First-principles data

With r2SCAN meta-GGA, we obtain for tetragonal ordered Sc9Co4Ga2Ge0.5Si0.5 in P4/mmm a D_calc of 4.83 g/cm^3, a formation energy with respect to competing phases of 74 meV per atom, a crystal binding energy relative to isolated atoms of 4.50 eV per atom and a D(EF) of 0.49 per eV per atom.
With DD-RSH-CAM with spin-orbit coupling, we obtain for Lu3GeNb3WO16 in P1 a calculated band gap of 3.1 eV.
With r2SCAN+rVV10, we obtain for Cd3TeS2 in Fdd2 a K0 of 55 GPa.
With r2SCAN meta-GGA, we obtain for the (100) surface of orthorhombic Hf2V2O9 in Cmce an ionization potential of 7.8 eV.
With r2SCAN+rVV10, we obtain for hexagonal SnH6C2P2O6 in P6_3 a formation energy from the elements of -1.3 eV per atom.
With r2SCAN meta-GGA, we obtain for the (10-17) surface of rhombohedral RbKSn2O3 in R-3m a surface energy per unit area of 0.4 J/m^2.
With r2SCAN meta-GGA, we obtain for cubic Ca3Y2Ti3O12 in Ia-3d a magnetic moment of 0.0 Bohr magnetons per atom.
Calculations on CaLaAlGeTe2 in R-3m with r2SCAN+rVV10 yield a magnetic moment of 0.0 Bohr magnetons per atom.
With r2SCAN meta-GGA, we obtain for rhombohedral YScN2 in R-3m a magnetic moment of 0.0 Bohr magnetons per atom.
With r2SCAN+rVV10, we obtain for the (0001) surface of Er3O3SeCl in R-3m (remark: 4f levels left out) an ionization potential of 6.4 eV.
With r2SCAN meta-GGA, we obtain for tetragonal Rh2AlPb in P4/mmm a calculated band gap of 0.0 eV.
Calculations on Ag_{i} in tetragonal zirconium silicate in I4_1/amd with r2SCAN, against HSE06's band edges yield a donor ionization energy ΔED from the conduction band edge of 1.23 eV, an acceptor ionisation energy (EA − EV) of 5.21 eV and a deepest defect level measured from the nearest band edge of 1.46 eV.
With HSE06 hybrid DFT, we obtain for Zr3Ni3Sb4 in I-43d a calculated minimum direct band gap of 0.88 eV.
Calculations on hexagonal CuTaW3S8 in P6_3/mmc with r2SCAN meta-GGA yield a cell volume per atom of 18 A^3/atom.
Calculations on K3NaO in Pm-3m with r2SCAN meta-GGA yield a K0 of 13 GPa.
Calculations on the (105) surface of tetragonal BaIr2P2 in I4/mmm with r2SCAN+rVV10 yield a surface energy per unit area of 1.1 J/m^2.